First-principles data

face-centered cubic Pd(110)/rhombohedral TlErS<sub>2</sub>(0001) interface by r2SCAN+rVV10 with HSE06 band edges (remark: this method failed a lab check: a barrier's change between two metals on one substrate; 4f levels left out) → Schottky barrier to the conduction band 1.27 eV, Schottky barrier to the valence band 0.546 eV
face-centered cubic Au(111)/tetragonal CaHCl(001) interface by r2SCAN+rVV10 with HSE06 band edges (remark: this method failed a lab check: a barrier's change between two metals on one substrate) → Schottky barrier to the conduction band 2.33 eV, Schottky barrier to the valence band 2.60 eV
Ge(001)/Ni<sub>2</sub>Ge interface by r2SCAN with HSE06 band edges → Schottky barrier to the conduction band 0.667 eV, Schottky barrier to the valence band -0.0142 eV
1L-SnO/1L-MoSi<sub>2</sub>N<sub>4</sub> by HSE06 with r2SCAN's spin-orbit shift → calculated bandgap of the bottom layer 2.40 eV, calculated bandgap of the top layer 3.96 eV
Cu<sub>3</sub>ScSe<sub>3</sub> [R-3] by r²SCAN → average volume per atom 18 Å³ per atom
1L-CH/1L-SnSe by r2SCAN+rVV10 with HSE06 band edges (remark: this method failed a lab check: barrier for holes) → valence band lineup (bottom layer measured from the top layer) 0.836 eV
monoclinic LaNbO<sub>4</sub>(22-1)/hexagonal CdS(10-10) stack, coincidence cell 2 by r2SCAN+rVV10 with HSE06 band edges → valence band lineup (film measured from the substrate) -1.65 eV, conduction band lineup (film measured from the substrate) 1.42 eV
body-centered cubic Na(110) on top of B1 ErAs(100) by r2SCAN+rVV10 → separation work 0.705 J/m², shortest nearest-neighbor distance across the interface 2.87 angstrom, contact potential -1.14 eV
Pbcn Mo2C(010) on P-3m1 Ta2C(0001) by r2SCAN+rVV10 → separation work 5.31 J/m², shortest nearest-neighbor distance across the interface 2.16 angstrom, contact potential -0.590 eV
Ca<sub>2</sub>Au<sub>2</sub>Pb [P4/mbm] by r²SCAN → energy liberated by reaction with solid Al 0.48 eV per Al atom, first-step mass gain due to Al uptake 5.3 %
α-CaF<sub>2</sub>(110)/tetragonal CuGaS<sub>2</sub>(110) stack by r2SCAN+rVV10 with HSE06 band edges → valence band lineup (film measured from the substrate) -4.82 eV, conduction band lineup (film measured from the substrate) 2.49 eV
monoclinic HgCdO<sub>2</sub>(100)/cubic TbNiSb(110) stack by r2SCAN+rVV10 with HSE06 band edges (remark: 4f levels left out) → valence band lineup (film measured from the substrate) -1.76 eV, conduction band lineup (film measured from the substrate) -0.354 eV
I-42m Ag2BaGeS4(100) on P63mc PbI2(0001) [4H polytype] by r2SCAN+rVV10 with HSE06 band edges → valence band lineup (film measured from the substrate) 1.17 eV, conduction band lineup (film measured from the substrate) 0.595 eV
P-3m1 AgScSe2(10-10) on Fd-3m Ge(100) by r2SCAN+rVV10 → shortest nearest-neighbor distance across the interface 2.45 angstrom, interfacial dipole energy 0.820 eV
zinc-blende BN(111)B/orthorhombic PbCl<sub>2</sub>(001) stack by r2SCAN+rVV10 with HSE06 band edges → valence band lineup (film measured from the substrate) 1.47 eV, conduction band lineup (film measured from the substrate) 3.00 eV
Pm-3m YMg(100) on P42/nmc ZrO2(100) by r2SCAN+rVV10 → shortest nearest-neighbor distance across the interface 2.25 angstrom, interfacial dipole energy 0.811 eV
Pn-3m Cu2O(111) on Fd-3m Si(111) by r2SCAN+rVV10 → separation work 2.60 J/m², shortest nearest-neighbor distance across the interface 1.67 angstrom, interfacial dipole energy -0.0885 eV
GaAs/AlAs on GaAs0.75P0.25(110) by HSE06 + spin-orbit coupling → conduction band lineup (second layer measured from the first layer) -0.113 eV, valence band lineup (first layer measured from the second layer) 0.586 eV, calculated bandgap of the first layer 1.38 eV, calculated bandgap of the second layer 1.85 eV; vs experiment: the interface of GaAs with AlAs: conduction band offset = 0.29 eV (AlAs's edge is the higher, 300 K), valence band offset = 0.42 eV (GaAs's edge is the higher)
tetragonal Hf<sub>3</sub>Te<sub>2</sub>(001)/rhombohedral LaCuO<sub>2</sub>(01-12) interface by r2SCAN+rVV10 with HSE06 band edges (remark: this method failed a lab check: a barrier's change between two metals on one substrate) → Schottky barrier to the conduction band 2.42 eV, Schottky barrier to the valence band 1.40 eV
Fm-3m Pt(110) on P63/mmc RhTe(10-10) by r2SCAN+rVV10 → separation work 2.47 J/m², shortest nearest-neighbor distance across the interface 2.68 angstrom, contact potential 0.613 eV
face-centered cubic Al(100) on top of cubic SnF<sub>3</sub>(100) by r2SCAN+rVV10 (remark: this method failed a lab check: work of separation) → separation work 0.386 J/m²
monoclinic MoTe<sub>2</sub>(001) on top of inverse perovskite Ti<sub>3</sub>AlN(100) by r2SCAN+rVV10 → separation work 1.14 J/m², shortest nearest-neighbor distance across the interface 2.70 angstrom, contact potential 0.507 eV
Pnma Nb2C(100) on P-3m1 Ta2C(10-10) by r2SCAN+rVV10 → separation work 7.87 J/m², shortest nearest-neighbor distance across the interface 2.18 angstrom, contact potential -0.386 eV
a-SiO<sub>2</sub>/BiNi interface by r2SCAN with HSE06 band edges (remark: a learned potential made the glass; doubtful) → Schottky barrier to the valence band 5.16 eV
tetragonal Ta<sub>2</sub>Si(101) on top of orthorhombic PtSi(101), coincidence cell 3 by r2SCAN+rVV10 → separation work 3.66 J/m², shortest nearest-neighbor distance across the interface 2.32 angstrom, contact potential -1.06 eV
CuSn<sub>2</sub>Sb<sub>3</sub> [Cc] by r²SCAN → formation energy from the elements 0.0 eV/atom
Hf [Fm-3m] by r²SCAN → formation energy from the elements 0.1 eV/atom
rhombohedral Ge<sub>4</sub>As<sub>2</sub>Te<sub>7</sub>(0001) on top of cubic Rb<sub>2</sub>TeCl<sub>6</sub>(111) by r2SCAN+rVV10 → separation work 0.227 J/m², shortest nearest-neighbor distance across the interface 3.71 angstrom, interfacial dipole energy 0.186 eV
Hf3V on amorphous ZrO2 by r2SCAN with HSE06 band edges (remark: a learned potential made the glass; doubtful) → Schottky barrier to the valence band 4.17 eV
P63/mmc Sm(0001) on P63/mmc MoSe2(0001) by r2SCAN+rVV10 → shortest nearest-neighbor distance across the interface 2.87 angstrom, interfacial dipole energy -1.17 eV
Im-3m Li(110) on I4/mmm NbGa3(112), fit 2 by r2SCAN+rVV10 → separation work 1.76 J/m², shortest nearest-neighbor distance across the interface 2.49 angstrom, contact potential -1.18 eV
Fm-3m Al(100) on I-4 ZnGa2Te4(100) by r2SCAN+rVV10 → shortest nearest-neighbor distance across the interface 2.55 angstrom, interfacial dipole energy -0.562 eV